{"compound": "tetragonal K2RaTa2O7", "space_group": "I4/mmm, no. 139", "method": "r2SCAN meta-GGA", "DOS effective mass md* of the conduction band [m_0]": 1.3, "effective conduction band density of states (300 K) [cm^-3]": 3.7e+19, "energy offset of the second conduction band from the first [eV]": 0.04, "effective mass of holes [m_0]": 2.2, "density of states effective mass of holes [m_0]": 5.0, "effective valence band density of states (300 K) [cm^-3]": 2.8e+20}
{"compound": "orthorhombic BiMn2O2(AsO4)", "space_group": "Pnma, no. 62", "method": "r²SCAN+U", "DOS effective mass md* of the conduction band [m_0]": 2.2, "effective conduction band density of states (300 K) [cm^-3]": 8.1e+19, "splitting between the lowest CB and the next like-spin CB [eV]": 0.00, "effective mass of holes [m_0]": 2.5, "density of states effective mass of holes [m_0]": 3.3, "effective valence band density of states (300 K) [cm^-3]": 1.5e+20}
{"compound": "tetragonal PbCuF4", "space_group": "I4/mcm, no. 140", "method": "r2SCAN meta-GGA", "energy separation to the next valence band of the same spin [eV]": 0.01}
{"compound": "tetragonal ZrWRh6", "space_group": "P4/mmm, no. 123", "method": "r2SCAN meta-GGA", "product of resistivity and electron mean free path along the least favourable axis [×10⁻¹⁶ Ω m²]": 10.1}
{"compound": "cubic Fr3GaF6", "space_group": "Fm-3m, no. 225", "method": "r2SCAN meta-GGA", "number of 4s electrons per gallium atom in filled states": 0.4, "centroid of the occupied Ga 4s PDOS (E_VBM = 0) [eV]": -4.33, "number of 4p electrons per gallium atom in filled states": 0.6, "centroid of the occupied Ga 4p PDOS (E_VBM = 0) [eV]": -2.43, "number of 2p electrons per fluorine atom in filled states": 5.7, "centroid of the occupied F 2p PDOS (E_VBM = 0) [eV]": -0.96}
{"compound": "monoclinic MnPaP2N6", "space_group": "C2/c, no. 15", "method": "r2SCAN meta-GGA", "number of 3d electrons per manganese atom in filled states": 5.1, "centroid of the occupied Mn 3d PDOS (E_VBM = 0) [eV]": -3.46, "number of 6d electrons per protactinium atom in filled states": 1.8, "centroid of the occupied Pa 6d PDOS (E_VBM = 0) [eV]": -4.99, "number of 5f electrons per protactinium atom in filled states": 1.6, "centroid of the occupied Pa 5f PDOS (E_VBM = 0) [eV]": -2.83}
{"compound": "hexagonal MgAg4In2", "space_group": "P63/mmc, no. 194", "method": "r2SCAN meta-GGA", "shortest Mg–Ag bond length [Å]": 2.71, "shortest Ag–In bond length [Å]": 2.72, "closest Ag–Ag contact distance [Å]": 2.80}
{"compound": "KGdO2", "space_group": "P63/mmc", "method": "r2SCAN meta-GGA", "volume [Å^3/atom]": 16.6}
{"compound": "orthorhombic SnO", "space_group": "Cmce, no. 64", "method": "r²SCAN+rVV10", "⟨q_Bader⟩(Sn) [e]": 1.33, "⟨q_Bader⟩(O) [e]": -1.33}
{"compound": "cubic MgCoCr4O8", "space_group": "F-43m, no. 216", "method": "r²SCAN+U", "compression modulus [GPa]": 192}
{"compound": "Nb5B6", "space_group": "Cmmm", "method": "r2SCAN meta-GGA", "niobium 4d density of states at the Fermi energy per eV per niobium atom": 0.50, "boron 2p density of states at the Fermi energy per eV per boron atom": 0.062}
{"compound": "tetragonal Mg2IrAg2", "space_group": "I4/mmm, no. 139", "method": "r2SCAN meta-GGA", "C11 [GPa]": 149, "C12 [GPa]": 86.6, "C13 [GPa]": 81.5, "C33 [GPa]": 114, "C44 [GPa]": 65.7, "C66 [GPa]": 70.8}
{"compound": "LaPtP", "space_group": "P63/mmc", "method": "r2SCAN meta-GGA", "interband ε2 at 0.5 eV": 26, "interband ε2 at 0.75 eV": 15, "interband ε2 at 1 eV": 9.6, "interband ε2 at 1.25 eV": 18, "interband ε2 at 1.5 eV": 21, "interband ε2 at 2 eV": 13}
{"compound": "tetragonal AuSn5Se4", "space_group": "I4/mmm, no. 139", "method": "r²SCAN+rVV10", "formation enthalpy [eV atom⁻¹]": -0.35}
{"compound": "tetragonal Tl2ZrF6", "space_group": "P42/mnm, no. 136", "method": "HSE06 hybrid DFT", "calculated smallest direct gap [eV]": 6.08, "calculated Eg (with SOC) [eV]": 5.60, "calculated SOC-corrected minimum direct gap [eV]": 5.84}
{"compound": "BaSr2IrO6", "space_group": "P21/c", "method": "r2SCAN meta-GGA", "energy separation to the next valence band of the same spin [eV]": 0.00}
{"compound": "orthorhombic BaCd(SeO3)2", "space_group": "Pnma, no. 62", "method": "r2SCAN meta-GGA", "CBM effective mass [m_0]": 2.20}
{"compound": "orthorhombic Mg5Zn6Al", "space_group": "Immm, no. 71", "method": "r2SCAN meta-GGA", "remark": "elastically unstable", "volumetric mass density [g cm⁻³]": 4.40}
{"compound": "tetragonal Ba2Ag4Sn3Sb", "space_group": "P-4m2, no. 115", "method": "r2SCAN meta-GGA", "ε1 at 633 nm": -3.3, "optical dielectric constant (imaginary part, 633 nm)": 8.7}
{"compound": "tetragonal Li2Ti2CoRhSi2", "space_group": "P-4m2, no. 115", "method": "r2SCAN meta-GGA", "CBM effective mass [m_0]": 2.70}
{"compound": "MoCl3", "space_group": "P-31c", "method": "r²SCAN+U+rVV10", "energy separation to the next valence band of the same spin [eV]": 0.00}
{"compound": "orthorhombic V2RuIr5", "space_group": "Pbam, no. 55", "method": "r2SCAN meta-GGA", "EFG Vzz (V) [×10²¹ V/m²]": 0.08, "V-site field-gradient asymmetry parameter": 0.63, "V quadrupolar coupling constant CQ (absolute value) [MHz]": 0.104, "highest nuclear quadrupole resonance frequency of vanadium [MHz]": 0.021, "EFG Vzz (Ru) [×10²¹ V/m²]": -2.15, "Ru-site field-gradient asymmetry parameter": 0.24}
{"compound": "tetragonal MnAu4Al2", "space_group": "I4/mmm, no. 139", "method": "r2SCAN meta-GGA", "largest local spin moment inside an integration sphere [Bohr magnetons]": 4.06}
{"compound": "monoclinic Fr4Be3O5", "space_group": "C2/c, no. 15", "method": "r2SCAN meta-GGA", "shortest Be–O bond length [Å]": 1.55, "shortest Fr–O bond length [Å]": 2.97}